DFT results

compound  symmetry  system  theory  remark  result
HfTaNb  I4mm  -  PBEsol  -  C13 115.9 GPa; C33 221.2 GPa; C44 38.57 GPa; VRH Poisson's ratio 0.354; polycrystalline longitudinal sound velocity 4.022 km s⁻¹; polycrystalline transverse sound velocity 1.912 km s⁻¹
Pt₉ZnSn₂  P4/mmm  Sb_Sn, 1 in 8  PBEsol  -  electronic DOS in a window of about ±0.4 eV centered on the Fermi energy 0.501 states/eV per atom
Ir₃Zn₇(1 0 0) surface  C2/m  6.7 Å film  HSE06  -  calculated energy gap 0.00 eV
Zr₂Cu₂GeSiP₂  P4̄m2  neutral P_Ge, 32-atom cell  r²SCAN  -  electronic DOS in a window of about ±0.4 eV centered on the Fermi energy 0.201 states/eV per atom
K₃ScTa₂O₉  P3̄m1  -  M11-L  -  electronic DOS in a window of about ±0.4 eV centered on the Fermi energy 0.579 states/eV per atom
Ni₄AgS₈  F4̄3m  -  PET-OMat-S (machine-learned potential)  -  lowest zone-centre optic mode frequency (negative when imaginary) 89.66 cm⁻¹
MgZn₂Te₃(1 1 0) surface  C222₁  5.9 Å film  HLE16  -  ionization potential 7.06 eV
Pt₄Ag(1 1 0) surface  I4/m  13.3 Å film  r²SCAN  -  electronic DOS in a window of about ±0.2 eV centered on the Fermi energy 1.297 states/eV per atom
NbS₂H  -  Te_S in a sheet, 1 in 18  HSE06  -  a-axis lattice constant 3.322 Å; out-of-plane distance between the outermost atoms 3.686 Å; average nearest-neighbor distance at the 6-coordinate dopant site 2.766 Å; relative change in area per atom 0.733 %
Hf₃Pb  Pm3̄m  -  optB88-vdW  -  mean atomic volume 22.6 Å3/atom
Ba₂TmNbO₆  Fm3̄m  Cs_Ba, 1 in 8  HISS  -  electron spin polarization in an energy window around EF -100 %; total spin moment ms of the cell 9 Bohr magnetons; max. atomic spin moment ms 2.161 Bohr magnetons
HfVGa(1 0 0) surface  P4/nmm  7.4 Å film  HISS  doubtful: it includes the strain energy of another functional's geometry  specific surface energy 2.46 J/m^2
ZrTi₂Pd₄Sb₄  I4̄2m  -  PBEsol+DMFT  -  maximum PM-phase persistent d-shell moment 0.045 Bohr magnetons; instantaneous d-shell moment (maximum over sites) 1.617 Bohr magnetons
CoPdNi₅(112̄0) surface  R3m  5.0 Å film  r²SCAN  -  electronic DOS in a window of about ±0.2 eV centered on the Fermi energy 0.892 states/eV per atom; electron spin polarization in an energy window around EF -59.02 %; max. atomic spin moment ms 2.098 Bohr magnetons
Ba₂Au₇Bi  P4̄m2  Pb_Bi, 1 in 4  r²SCAN  -  substitution energy 0.01 eV
RbNaCdTe₂  Cccm  -  SevenNet-0 (machine-learned potential)  -  G_VRH 4.82 GPa; VRH Young's modulus 12.57 GPa; VRH Poisson's ratio 0.303; polycrystalline longitudinal sound velocity 2.014 km s⁻¹; polycrystalline transverse sound velocity 1.071 km s⁻¹; ΘD (elastic) 106.3 K
La₂Au₃Ga₅  P4̄m2  neutral La_Ga (site 1 of 4), 30-atom cell, from the pure elements  MACE-MPA-0 (machine-learned potential)  -  formation energy E_f -0.01 eV
Ru3Co7Cu4  P3m1  -  PET-OMat-S (machine-learned potential)  -  G_VRH 82.98 GPa; VRH Young's modulus 216.5 GPa; C11 320.9 GPa; C12 143.5 GPa; C13 106.1 GPa; C33 312.4 GPa
BeAg2SnS4  I-4  V substituting for Sn, 1 in 4  MACE-MPA-0 (machine-learned potential)  -  substitution energy -0.93 eV
PdAu2In  P4/mmm  -  HISS  -  electronic DOS in a window of about ±0.4 eV centered on the Fermi energy 0.317 states/eV per atom
BaSr(101̄0) surface  P3̄m1  14.7 Å film  MS0  doubtful: it includes the strain energy of another functional's geometry  specific surface energy 0.34 J/m^2
FePtNi  P4mm  neutral Pt_Fe (14-fold site), 24-atom cell, from the pure elements  SevenNet-l3i5 (machine-learned potential)  -  formation energy E_f 0.84 eV
half-Heusler TiNiSb(1 1 0) surface  -  12.5 Å film  r²SCAN  -  electronic DOS in a window of about ±0.2 eV centered on the Fermi energy 0.626 states/eV per atom
BaO₈Cl₂  Fddd  neutral Hᵢ, 44-atom cell  WC  -  total spin moment ms of the cell 1 Bohr magnetons; max. atomic spin moment ms 0.184 Bohr magnetons